First-principles data

Compound	Space group	Theory	Result
monoclinic OsCuPbO<sub>5</sub>	C2/c	r2SCAN+U	lead 6s occupation number per atom 1.8; normalized first moment of the occupied Pb 6s projected density of states about E<sub>F</sub> -6.69 eV; lead 6p occupation number per atom 0.8; normalized first moment of the occupied Pb 6p projected density of states about E<sub>F</sub> -4.33 eV; copper 3d occupation number per atom 9.5; normalized first moment of the occupied Cu 3d projected density of states about E<sub>F</sub> -2.37 eV
tetragonal Zr<sub>2</sub>ScSb<sub>2</sub>	P4/mbm	r²SCAN	scandium 3d occupation number per atom 1.9; normalized first moment of the occupied Sc 3d projected density of states about E<sub>F</sub> -1.45 eV; zirconium 4d occupation number per atom 3.3; normalized first moment of the occupied Zr 4d projected density of states about E<sub>F</sub> -2.03 eV; antimony 5s occupation number per atom 1.5; normalized first moment of the occupied Sb 5s projected density of states about E<sub>F</sub> -10.24 eV
monoclinic AlTlS<sub>2</sub>	C2/c	r2SCAN+rVV10	thallium 6s occupation number per atom 1.9; occupied Tl 6s band center relative to the valence band maximum -4.00 eV; thallium 6p occupation number per atom 0.8; aluminum 3p occupation number per atom 1.6; sulfur 3p occupation number per atom 4.7; occupied S 3p band center relative to the valence band maximum -2.30 eV
triclinic C<sub>12</sub>H<sub>9</sub>Cl<sub>3</sub>N<sub>2</sub>Sn	P-1	r2SCAN+rVV10	nitrogen 2p occupation number per atom 3.1; occupied N 2p band center relative to the valence band maximum -4.81 eV; hydrogen 1s occupation number per atom 0.7; occupied H 1s band center relative to the valence band maximum -5.52 eV; tin 5s occupation number per atom 1.1; occupied Sn 5s band center relative to the valence band maximum -8.34 eV
tetragonal MnNbTi<sub>2</sub>	P4/mmm	r²SCAN	titanium 3d occupation number per atom 2.9; normalized first moment of the occupied Ti 3d projected density of states about E<sub>F</sub> -1.61 eV; niobium 4d occupation number per atom 4.5; normalized first moment of the occupied Nb 4d projected density of states about E<sub>F</sub> -1.59 eV; manganese 3d occupation number per atom 6.0; normalized first moment of the occupied Mn 3d projected density of states about E<sub>F</sub> -1.34 eV
tetragonal CsAt<sub>2</sub>F	P4/mmm	r2SCAN+rVV10	cesium 5p occupation number per atom 6.0; occupied Cs 5p band center relative to the valence band maximum -8.07 eV; astatine 6p occupation number per atom 4.9; occupied At 6p band center relative to the valence band maximum -1.92 eV; fluorine 2p occupation number per atom 5.7; occupied F 2p band center relative to the valence band maximum -3.80 eV
Mg5ZrAg4	P4/mmm	r²SCAN	zirconium 4d occupation number per atom 3.5; normalized first moment of the occupied Zr 4d projected density of states about E<sub>F</sub> -1.19 eV; silver 4d occupation number per atom 9.9; normalized first moment of the occupied Ag 4d projected density of states about E<sub>F</sub> -5.34 eV
NaSn(C2O4)F·H2O	P-1	r2SCAN+rVV10	tin 5s occupation number per atom 1.7; occupied Sn 5s band center relative to the valence band maximum -3.50 eV; tin 5p occupation number per atom 1.1; occupied Sn 5p band center relative to the valence band maximum -3.27 eV; hydrogen 1s occupation number per atom 0.4; occupied H 1s band center relative to the valence band maximum -7.29 eV
Ti4GeC2Sb	P-6m2	r²SCAN	titanium 3d occupation number per atom 2.9; normalized first moment of the occupied Ti 3d projected density of states about E<sub>F</sub> -2.69 eV; germanium 4s occupation number per atom 1.5; normalized first moment of the occupied Ge 4s projected density of states about E<sub>F</sub> -8.69 eV; germanium 4p occupation number per atom 2.9; normalized first moment of the occupied Ge 4p projected density of states about E<sub>F</sub> -3.03 eV
CsRbGeO3	C2/m	r²SCAN	cesium 5p occupation number per atom 5.9; occupied Cs 5p band center relative to the valence band maximum -6.72 eV; rubidium 4p occupation number per atom 6.0; occupied Rb 4p band center relative to the valence band maximum -9.15 eV; germanium 4s occupation number per atom 0.6; occupied Ge 4s band center relative to the valence band maximum -6.13 eV
tetragonal GaCu<sub>6</sub>Ni	I4/mmm	r²SCAN	nickel 3d occupation number per atom 9.0; normalized first moment of the occupied Ni 3d projected density of states about E<sub>F</sub> -1.68 eV; copper 3d occupation number per atom 9.8; normalized first moment of the occupied Cu 3d projected density of states about E<sub>F</sub> -3.08 eV; gallium 4s occupation number per atom 1.3; normalized first moment of the occupied Ga 4s projected density of states about E<sub>F</sub> -7.33 eV
tetragonal Al<sub>2</sub>Ir<sub>2</sub>NiFeZr<sub>2</sub>	P-4m2	r²SCAN	zirconium 4d occupation number per atom 3.1; normalized first moment of the occupied Zr 4d projected density of states about E<sub>F</sub> -3.15 eV; iron 3d occupation number per atom 6.9; normalized first moment of the occupied Fe 3d projected density of states about E<sub>F</sub> -1.65 eV; nickel 3d occupation number per atom 8.9; normalized first moment of the occupied Ni 3d projected density of states about E<sub>F</sub> -2.01 eV
tetragonal Rh<sub>4</sub>NiNb<sub>4</sub>	I4/mmm	r²SCAN	niobium 4d occupation number per atom 4.1; normalized first moment of the occupied Nb 4d projected density of states about E<sub>F</sub> -2.83 eV; nickel 3d occupation number per atom 8.8; normalized first moment of the occupied Ni 3d projected density of states about E<sub>F</sub> -2.16 eV; rhodium 4d occupation number per atom 8.2; normalized first moment of the occupied Rh 4d projected density of states about E<sub>F</sub> -3.42 eV
orthorhombic CoLi<sub>4</sub>F<sub>6</sub>	Cmcm	r2SCAN+U	cobalt 3d occupation number per atom 7.1; occupied Co 3d band center relative to the valence band maximum -2.27 eV; fluorine 2p occupation number per atom 5.8; occupied F 2p band center relative to the valence band maximum -3.08 eV
orthorhombic RuI<sub>2</sub>Br	Ama2	r2SCAN+rVV10	ruthenium 4d occupation number per atom 7.0; normalized first moment of the occupied Ru 4d projected density of states about E<sub>F</sub> -2.32 eV; iodine 5p occupation number per atom 5.0; normalized first moment of the occupied I 5p projected density of states about E<sub>F</sub> -2.91 eV; bromine 4p occupation number per atom 5.3; normalized first moment of the occupied Br 4p projected density of states about E<sub>F</sub> -3.35 eV
rhombohedral PbK<sub>3</sub>Rb<sub>3</sub>Br<sub>8</sub>	R-3m	r2SCAN+rVV10	lead 6p occupation number per atom 1.4; bromine 4p occupation number per atom 5.7; occupied Br 4p band center relative to the valence band maximum -1.18 eV